formula; case; theory; remark; result
monoclinic (P21/c) ZrO2 with Sr on 3.12% of the cation sites and compensating vacancies on 1.56% of the O sites; stress-free, one quasi-random Zr31SrO63 cell; HSE06; not checked against measurements; computed band-gap energy (counting any defect levels) 5.29 eV
Pca2₁ HfO2 with 6.25% Y on cation sites, compensated by vacancies on 1.56% of O sites; (001)-oriented film at 0% biaxial strain, single Hf30Y2O63 special quasirandom structure; LDA; not checked against measurements; computed band-gap energy (counting any defect levels) 3.38 eV
4-formula-unit SrTiO3 perovskite supercell with 1 Zr substituted for Ti; P1 phase, (111) film, biaxial strain of 0%; HSE06 on r²SCAN+rVV10 geometries; "not checked against measurements; for one orientation of the dopants"; computed band-gap energy 3.75 eV
8-formula-unit cell of brookite TiO2 with 4 Ge substituted for Ti; one special quasirandom structure, stress-free, space group P1; HSE06 on r²SCAN+rVV10 geometries; "not checked against measurements; the brookite cell's phonons weren't tested"; computed band-gap energy 4.24 eV